Computed values

Q: What does r²SCAN give for C interstitial migration in Ru2Al3 [I4/mmm] (highest TS for [001] diffusion, C coordination: 2 Ru + 2 Al)?
A: The shortest C-Ru interatomic distance is 1.82 Å, the shortest C-Al interatomic distance is 1.98 Å, the C offset from the nearest ideal Al position is 1.65 Å and the C hop length is 1.56 Å.